DFT results

AFQMC on cohesion (against r2SCAN) gives ZnSc2O4 (space group Fd-3m) a correction by AFQMC to the cohesive energy of -0.04 eV per atom.
r2SCAN meta-GGA predicts that Zr5Pt3 (space group P63/mcm) has a magnetic moment of 0.00 μB per atom.
r2SCAN meta-GGA gives Pd3S8 (space group P-1) a calculated band gap of 0.00 eV.
r2SCAN meta-GGA gives the (001) surface of Zr2Mo2C3 (space group C2/m) a surface energy of 2.26 J/m².